Simulation summary

crystal	symmetry	theory	DOS within ~0.2 eV of E<sub>F</sub> [states/eV per atom]
AgCdBi	C2/m	N12	0.254
Nb<sub>2</sub>VMn	Fm-3m	PBEsol+SOC	1.071